DFT results

Q: What does DFT-PBEsol give for PbGe2Si5 [#25] (at 6 GPa)?
A: The computed Eg is 0.00 eV.

Q: What does TASK give for tetragonal zircon BiVO4 [I41/amd] (+2.25% uniaxial strain along [001])?
A: The computed Eg is 3.21 eV.

Q: What does DFT-HSE06 give for NbRu5Al4 [#123] (at 6 GPa)?
A: The computed Eg is 0.00 eV.

As measured, GeO2 (rutile, P42/mnm) has a band gap of 4.68 eV.
Task: estimate the DFT-HSE06 result for β-cristobalite-type GeO2 [I-42d].
Answer: computed Eg 5.86 eV